First-principles data

| Crystal | Case | Functional | Remark | Stable charge state throughout the Si band gap [e] |
|---|---|---|---|---|
| O vacancy with added H and OH near the interface of SiO2 on Si(001) (model 3) | 0.3 Å deep in Si, measured from interface 1 | r2SCAN meta-GGA | one site in one model; shallow levels aren't counted; a lower structure may be missing | 0.00 |
| Hf on Si's site near the interface of Hf0.5Zr0.5O2/SiO2 on Si(001) | 2.5 Å into the amorphous SiO2 from interface 2, the first interface of SiO2 with Hf0.5Zr0.5O2, at a site bonded to 4 O | r2SCAN meta-GGA | one site in one model; shallow levels aren't counted | 0.00 |
| complex of fluorine with a Si dangling bond (back-bonded to 2 Si + 1 O) in the near-interface region of HfSiO$_4$ on Si(001) | 0.7 Å into the silicon from its upper (001) interface with HfSiO$_4$ (interface 1) | HISS | one site in one model; shallow levels aren't counted; a lower structure may be missing | 0.00 |